Q: What does r²SCAN give for Sr3Ga3TaSi2O14 (P321)?
A: The E_form is -2.92 eV per atom.